Calculated properties

Formula	Symmetry	System	Theory	Remark	Conduction-band effective mass [m_e]
Ca₂ZnWO₆	I4/m	on the lattice of Sr2ZnWO6	PBEsol	doubtful	2.20
BaCF	C2/m	+4.5% shear strain between [100] and [010]	N12	-	0.95
LaGaN2	P3121	-3.6% uniaxial strain along [0001], other dimensions held	PBEsol	-	1.17
CuAgSbO₃	Pc	-	PBEsol	-	1.73